First-principles data

crystal & symmetry & theory & remark & result \\
\hline
C₇H₉BrClNO₄ & P1̄ & r2SCAN+rVV10 & - & K0 13 GPa \\
Sc₄Pd₃Sn & R3̄m & DFT (r2SCAN) & - & G-modulus 31.3 GPa; Young's modulus of elasticity 85.6 GPa; Poisson's ratio 0.37; ρ 6.75 g/cm^3; bulk modulus 108 GPa; universal elastic anisotropy index 0.42 \\
SrPdCd₂ & Cmcm & DFT (r2SCAN) & - & L* value 84; CIE a* 4; color parameter b* 12; C*ab 13 \\
Sn₃SbTe₂ & I4mm & r2SCAN+rVV10 & metallic, and in good metals electrons carry most of the heat & bulk-to-shear modulus ratio 1.97; longitudinal elastic wave velocity (vl) 3.25 km s⁻¹; transverse sound velocity 1.79 km s⁻¹; vm 1.99 km s⁻¹; characteristic Debye temperature Θ 189 K; κL,min 0.39 W/mK \\
FeGeP₆ & C2/m & DFT (r2SCAN) & - & 11 component of the elastic stiffness tensor in Voigt notation 259 GPa; 12 component of the elastic stiffness tensor in Voigt notation 50.5 GPa; 13 component of the elastic stiffness tensor in Voigt notation 53.4 GPa; 22 component of the elastic stiffness tensor in Voigt notation 250 GPa; 23 component of the elastic stiffness tensor in Voigt notation 49.0 GPa; 33 component of the elastic stiffness tensor in Voigt notation 237 GPa \\
SrCuGa₂Si & Imm2 & DFT (r2SCAN) & - & volume per atom 18.9 A^3/atom \\
Tl2Ac2ZrSe6 & C2/m & r2SCAN+rVV10 & - & Vzz at the Tl nucleus -5.66 ×10²¹ V/m²; asymmetry parameter of the electric field gradient at Tl 0.13; Vzz at the Ac nucleus 12.2 ×10²¹ V/m²; asymmetry parameter of the electric field gradient at Ac 0.18; Vzz at the Zr nucleus -0.86 ×10²¹ V/m²; asymmetry parameter of the electric field gradient at Zr 0.39 \\
Sr3AlN3 & P21/c & DFT (r2SCAN) & - & 11 component of the elastic stiffness tensor in Voigt notation 136 GPa; 12 component of the elastic stiffness tensor in Voigt notation 54.3 GPa; 13 component of the elastic stiffness tensor in Voigt notation 72.4 GPa; 22 component of the elastic stiffness tensor in Voigt notation 135 GPa; 23 component of the elastic stiffness tensor in Voigt notation 53.3 GPa; 33 component of the elastic stiffness tensor in Voigt notation 149 GPa \\